## amorphous form of InGaZnO4, O atom (of a hydroxyl; neighbours In at 2.14 Å (which has 6 O), Zn at 2.21 Å (6 O); H at 0.981 Å; 0.98 Å from the defect) at interstitial H (charge +1; as a hydroxyl; nearest metals Zn at 2.5 Å, Zn at 2.5 Å, In at 2.6 Å, In at 2.8 Å and In at 3.1 Å)
r2SCAN ΔSCF results
remark: a learned potential made the glass; includes a lasting rearrangement of the glass; without the cell's charged background, about 0.2 eV higher per unit of positive charge
O 1s core-level binding energy shift relative to the O average in the defect-free film: 0.80 eV